{"formula": "orthorhombic NiSi", "sg": "Pnma", "case": "randomly distributed C_Si substitutional defects, 12.0 defects per 100 lattice sites, i.e. 24% of the Si sublattice", "xc": "PBEsol", "remark": "many defects may have changed form on relaxing; not fully relaxed", "closest C···C contact [angstrom]": 2.77, "d_min(C–Si) [angstrom]": 1.91, "d_min(C–Ni) [angstrom]": 1.82, "closest Si···Si contact [angstrom]": 2.41, "d_min(Si–Ni) [angstrom]": 2.16, "closest Ni···Ni contact [angstrom]": 2.35}
{"formula": "periodic stack of TiO₂ and ZrO₂ (001) layers sharing one rutile lattice", "case": "1 and 3 cation planes in turn, stress-free, space group Cmmm, the ideal rutile cell's axes a ≤ b, single domain at 0 K and fixed strain", "xc": "LDA", "remark": "the same calculation in r2SCAN+rVV10 missed its lab check; undoped rutile TiO2 comes out much too soft", "mean zero-frequency dielectric permittivity ε(0)": 62.2, "total (electronic + ionic) out-of-plane dielectric constant": 68.7, "static dielectric constant along a": 59.0, "static dielectric tensor component ε_bb": 59.0, "ε_c(0)": 68.7}